Hg2 Se4 Te1 Zn3 (010) [R3m], 8.4 Å film by MS-B86bl => ionisation energy 5.36 eV